First-principles data

Compound, System, Method, Remark, a_iso(⁹¹Zr) [MHz]
monoclinic O2Zr, "oxygen-site chlorine paired with an oxygen interstitial, charge -2, spin 1/2, on the O site with 3 Zr at a mean 2.09 Å, about C1 symmetry, nucleus: Zr with 7 O at 2.06 to 2.28 Å, 3.15 Å from the atom with the most spin", DFT-HSE06, "hardly checked against measurements for such a metal; much of the isotropic part may be the PAW potential's error; the isotropic part is numerically unsure by about 3 MHz; the orbital term is left out, and may be large; the isotropic part lacks core polarization", 29.3